{"compound": "Sc4AlC2S", "space_group": "P-6m2", "method": "r²SCAN", "mean Bader effective charge QB of Sc [e]": 1.70, "mean Bader effective charge QB of Al [e]": -1.04, "mean Bader effective charge QB of C [e]": -2.20, "mean Bader effective charge QB of S [e]": -1.38}
{"compound": "LiZrIrGe", "space_group": "F-43m", "method": "r²SCAN", "heat of formation [eV atom⁻¹]": -0.83}
{"compound": "CsBiHg2S4", "space_group": "I222", "method": "r2SCAN+rVV10 shifted to the HSE06 gap", "na(589 nm)": 3.18, "nb(589 nm)": 2.92, "refractive index along the c axis at 589 nm": 2.59}
{"compound": "C₁₀H₄Fe₂O₇S", "space_group": "P1̄", "method": "r2SCAN with spin–orbit coupling", "spin splitting ΔEVB [meV]": 0.00, "spin-splitting coefficient αVB [eV Å]": 0.00, "spin-splitting energy ΔE (CB) [meV]": 0.00, "spin-splitting parameter α of the conduction band [eV Å]": 0.00}
{"compound": "intermetallic ScNi₂Ir", "space_group": "P4/mmm", "method": "r²SCAN", "mean atomic spin moment of nickel including its induced spin density [μB]": 0.49}
{"compound": "K₂NaIrH₆ (potassium sodium iridium hydride)", "space_group": "Fm3̄m", "method": "r²SCAN", "distance to the convex hull [meV/atom]": 4, "cohesive energy per atom [eV atom⁻¹]": 2.86, "density [g cm⁻³]": 3.85, "heat of formation with spin-orbit effects included [eV atom⁻¹]": -0.463}
{"compound": "K₂Cu₂CrTe₄ (potassium copper chromium telluride)", "space_group": "C2/m", "method": "r2SCAN+rVV10", "Cu–Te nearest-neighbor distance [angstrom]": 2.60, "Cr–Te nearest-neighbor distance [angstrom]": 2.77, "K–Te nearest-neighbor distance [angstrom]": 3.47}
{"compound": "Mg4MnS5", "space_group": "C2/m", "method": "r²SCAN", "net magnetic moment μ [μB per atom]": 0.00}